Sr2CaHf3O9 (space group P4/mmm) | SevenNet-l3i5 (machine-learned potential) | modulus of rigidity (Hill average): 91.51 GPa | VRH Young's modulus: 231.9 GPa | elastic stiffness constant C11: 344.7 GPa | elastic stiffness constant C12: 77.16 GPa | elastic stiffness constant C13: 76.19 GPa | elastic stiffness constant C33: 345.5 GPa
BeCd4Zn3Te8 (space group Pm) | LDA | formation energy per atom: -0.3 eV per atom